Simulation summary

Y2PdTe3 (#62) was studied in r2SCAN+rVV10, where its splitting of the top two valence bands equals 0.00 eV.

Within r2SCAN+U, Fr3CrF7 (#55) is found to have an enthalpy of formation of -2.93 eV/atom.

Within r2SCAN meta-GGA, Sr2Pb2HoCu3O8 (P21/c) is found to have a ΔE to next VB (same spin) of 0.00 eV.

Within r2SCAN meta-GGA, ScNi5Zn7 (Imm2) is found to have an imaginary part of the interband dielectric function at 0.5 eV of 95, an imaginary part of the interband dielectric function at 0.75 eV of 52, an imaginary part of the interband dielectric function at 1 eV of 38, an imaginary part of the interband dielectric function at 1.25 eV of 27, an imaginary part of the interband dielectric function at 1.5 eV of 22 and an imaginary part of the interband dielectric function at 2 eV of 18.

Within r2SCAN+rVV10, C12H12Br2Cl2CuN2 (P-1) is found to have a nearest-neighbour H–C distance of 1.08 Å, a nearest-neighbour N–C distance of 1.33 Å, a C–C nearest-neighbor distance of 1.38 Å, a nearest-neighbour C–Cl distance of 1.73 Å, a nearest-neighbour N–Cu distance of 1.97 Å and a nearest-neighbour Cu–Br distance of 2.42 Å.

C7H5NSSe (#14) was studied in HSE06 hybrid DFT, where its calculated minimum vertical gap between the valence and conduction bands equals 3.27 eV and its calculated E_gap with SO coupling equals 3.23 eV.

Rb4Ba2SnP4 (#9) was studied in r2SCAN+rVV10, where its enthalpy of formation equals -0.77 eV/atom.

Within r2SCAN+SOC, BaZrV2O8 (#164) is found to have a valence-band spin splitting Δ_v of 0.00 meV, a linear-in-k valence-band spin-splitting parameter of 0.00 eV Å, a SOC-induced conduction-band spin splitting of 0.00 meV and a conduction band spin splitting parameter α_c of 0.00 eV Å.

Within r2SCAN meta-GGA, AgSbF6 (P-31c) is found to have an enthalpy of formation of -2.22 eV/atom.

LaFeNi4 (#187) was studied in r2SCAN meta-GGA, where its elastic modulus c11 equals 202 GPa, its elastic modulus c12 equals 92.4 GPa, its elastic modulus c13 equals 97.8 GPa, its elastic modulus c33 equals 280 GPa and its elastic modulus c44 equals 62.2 GPa.

Within r2SCAN meta-GGA, NiIrGa (P3m1) is found to have a magnetization of 0.15 T and a Fermi-level spin polarization of -55 %.

SrCuVTe3 (#11) was studied in r2SCAN+rVV10, where its Cu quadrupolar coupling constant C_Q (absolute value) equals 6.78 MHz, its frequency of the uppermost Cu NQR line equals 3.53 MHz, its EFG tensor eigenvalue V_zz for V equals 2.09 ×10²¹ V/m², its quadrupole asymmetry parameter for vanadium equals 0.85, its V quadrupolar coupling constant C_Q (absolute value) equals 2.63 MHz and its frequency of the uppermost V NQR line equals 0.520 MHz.